First-principles data

When an O monovacancy neighboring an interstitial H atom in romarchite (SnO) (charge +1, atom: Sn with 3 O at 2.16 to 2.20 Å, 2.3 Å from the defect) is calculated with DFT (r2SCAN) (remark: the H fills the vacancy), the ground-state partial charge on tin from Bader analysis is 1.25 e and the Bader charge difference Δq of Sn (defective minus pristine crystal) is -0.07 e.